| Compound | Space group | Method | Result | experiment |
|---|---|---|---|---|
| SrThSb | P4/nmm | r²SCAN+rVV10 | mass per unit volume 7.14 g/cc; atomisation energy per atom 4.54 eV per atom; electronic density of states at the Fermi level N(EF) 0.681 per eV per atom | - |
| barium nickel niobate | P-3m1 | r2SCAN | mass per unit volume 6.54 g/cc; E_hull (compound itself excluded from the hull) -42 meV/atom; atomisation energy per atom 6.24 eV per atom | density 6.554 g/cm³ (1:2 ordered hexagonal perovskite, theoretical density from lattice parameters) |
| Hf3HSe2 | Imm2 | optB86b-vdW | mass per unit volume 11.07 g/cc; electronic density of states at the Fermi level N(EF) 0.365 per eV per atom | - |
| Mg2Ti3Pd23 | R-3m | r2SCAN | mass per unit volume 10.49 g/cc; E_hull (compound itself excluded from the hull) 18 meV/atom; atomisation energy per atom 4.43 eV per atom; electronic density of states at the Fermi level N(EF) 0.73 per eV per atom | - |
| Co5ZnGeSi | Pmmn | r2SCAN | mass per unit volume 8.58 g/cc; E_hull (compound itself excluded from the hull) 37 meV/atom; atomisation energy per atom 4.33 eV per atom; electronic density of states at the Fermi level N(EF) 0.47 per eV per atom | - |
| Mg2PdO4 | Imma | r2SCAN | mass per unit volume 4.77 g/cc; E_hull (compound itself excluded from the hull) 17 meV/atom; atomisation energy per atom 4.63 eV per atom | - |
| Hf2Pd5Au | P4/mmm | r2SCAN | mass per unit volume 13.90 g/cc; E_hull (compound itself excluded from the hull) 113 meV/atom; atomisation energy per atom 5.29 eV per atom; electronic density of states at the Fermi level N(EF) 0.85 per eV per atom | - |
| zirconium silicon selenide | P4/nmm | r2SCAN | mass per unit volume 5.86 g/cc; E_hull (compound itself excluded from the hull) -87 meV/atom; atomisation energy per atom 5.50 eV per atom; electronic density of states at the Fermi level N(EF) 0.09 per eV per atom | density 5.98 g/cm³ (tetragonal, X-ray density) |
| Ru4ZnSi3 | Im-3m | r2SCAN | mass per unit volume 9.19 g/cc; E_hull (compound itself excluded from the hull) 38 meV/atom; atomisation energy per atom 5.60 eV per atom; electronic density of states at the Fermi level N(EF) 0.45 per eV per atom | - |
| CaTi4Ge3O12 | R-3 | r2SCAN | mass per unit volume 4.07 g/cc; atomisation energy per atom 5.99 eV per atom | - |
| NiPt3Si4 | Pm | r2SCAN | mass per unit volume 10.95 g/cc; E_hull (compound itself excluded from the hull) 4 meV/atom; electronic density of states at the Fermi level N(EF) 0.25 per eV per atom | - |
| Cs2CaO2 | Ibam | r²SCAN+rVV10 | mass per unit volume 4.67 g/cc; E_hull (compound itself excluded from the hull) 95 meV/atom; atomisation energy per atom 3.83 eV per atom | - |
| Ca3MnN3 | C2/m | r2SCAN | mass per unit volume 2.80 g/cc; E_hull (compound itself excluded from the hull) 339 meV/atom; atomisation energy per atom 4.11 eV per atom | - |
| La8YGa7O24 | R-3 | HSE06 | mass per unit volume 7.07 g/cc; E_hull (compound itself excluded from the hull) 57 meV/atom | - |
| Cd2Ga2Te5 | C2 | r²SCAN+rVV10 | mass per unit volume 5.67 g/cc; E_hull (compound itself excluded from the hull) 16 meV/atom; atomisation energy per atom 2.80 eV per atom | - |
| Li2Al2VO5 | P2/c | r²SCAN+U | mass per unit volume 3.91 g/cc; E_hull (compound itself excluded from the hull) 26 meV/atom | - |
| FeIrP6 | C2/m | r2SCAN | mass per unit volume 5.82 g/cc; E_hull (compound itself excluded from the hull) 55 meV/atom; atomisation energy per atom 4.52 eV per atom; electronic density of states at the Fermi level N(EF) 0.15 per eV per atom | - |
| osmium disilicide | Cmce | r2SCAN | mass per unit volume 9.66 g/cc; E_hull (compound itself excluded from the hull) -105 meV/atom; atomisation energy per atom 6.30 eV per atom | density 9.66 g/cm³ (orthorhombic, X-ray density, X-ray diffraction) |
| Rb7CaSbTe3 | Immm | r²SCAN+rVV10 | mass per unit volume 3.26 g/cc; E_hull (compound itself excluded from the hull) 66 meV/atom; atomisation energy per atom 2.60 eV per atom | - |
| LiCuZnGeS4 | I-4 | r2SCAN | mass per unit volume 3.64 g/cc; E_hull (compound itself excluded from the hull) 0 meV/atom; atomisation energy per atom 3.63 eV per atom | - |
| Al2Si34C35O | Fmm2 | r2SCAN | mass per unit volume 3.21 g/cc; E_hull (compound itself excluded from the hull) 26 meV/atom; atomisation energy per atom 6.39 eV per atom | - |
| Ca5LuGe3 | Imm2 | PBEsol | mass per unit volume 3.81 g/cc; electronic density of states at the Fermi level N(EF) 0.50 per eV per atom | - |
| antiperovskite Ni3CuN | - | r2SCAN | mass per unit volume 8.30 g/cc; E_hull (compound itself excluded from the hull) -16 meV/atom; atomisation energy per atom 4.55 eV per atom; electronic density of states at the Fermi level N(EF) 0.65 per eV per atom | - |
| Be3N2 | P63/mmc | r²SCAN+rVV10 | mass per unit volume 2.70 g/cc; E_hull (compound itself excluded from the hull) 31 meV/atom | density 2.71 g/cm³ (β, hexagonal, theoretical (X-ray) density) |
| Ni6GaGe2Sb | Pmc21 | r2SCAN | mass per unit volume 8.69 g/cc; atomisation energy per atom 4.37 eV per atom; electronic density of states at the Fermi level N(EF) 0.559 per eV per atom | - |
| Na3TlLa4Se8 | R-3m | r²SCAN+rVV10 | mass per unit volume 5.18 g/cc; E_hull (compound itself excluded from the hull) 17 meV/atom; atomisation energy per atom 4.67 eV per atom | - |
| Pb5La2S8 | C2/m | r²SCAN+rVV10 | mass per unit volume 6.31 g/cc; E_hull (compound itself excluded from the hull) 87 meV/atom; atomisation energy per atom 4.44 eV per atom | - |
| Nb10ZnAl4 | P2/m | r2SCAN | mass per unit volume 7.19 g/cc; E_hull (compound itself excluded from the hull) 21 meV/atom; atomisation energy per atom 5.64 eV per atom; electronic density of states at the Fermi level N(EF) 0.68 per eV per atom | - |
| Ca9As2S6 | Pnma | r2SCAN | mass per unit volume 2.77 g/cc; E_hull (compound itself excluded from the hull) 36 meV/atom; atomisation energy per atom 4.59 eV per atom | - |
| PdAu3 | I4/mmm | r2SCAN | mass per unit volume 17.21 g/cc; E_hull (compound itself excluded from the hull) -1 meV/atom; atomisation energy per atom 3.68 eV per atom; electronic density of states at the Fermi level N(EF) 0.30 per eV per atom | - |
| CsCdZn3Ga3Al2Te3Se9 | P1 | r²SCAN+rVV10 | mass per unit volume 5.04 g/cc; E_hull (compound itself excluded from the hull) 15 meV/atom; atomisation energy per atom 3.36 eV per atom | - |
| M-niobium pentoxide | - | r2SCAN | mass per unit volume 4.44 g/cc; E_hull (compound itself excluded from the hull) 16 meV/atom; atomisation energy per atom 6.74 eV per atom | density 4.4 g/cm³ (M, X-ray density); Nb2O5 (phase not stated): cohesive energy 6.85 eV per atom (atomization enthalpy at 298 K, from measured heats, thermochemical cycle) |